First-principles data

compound	symmetry	experiment	method	unit-cell parameter a [Å]	cell length c [Å]
AlB2-type ZrB2	P6/mmm	a = 3.15, c = 3.53 Å (AlB2 type)	PBE+D3	3.145	3.509
tetragonal thallium monosulfide	I4/mcm	a = 7.77, c = 6.79 Å (TlSe type, polycrystal, X-ray diffraction)	r2SCANh	7.877	6.882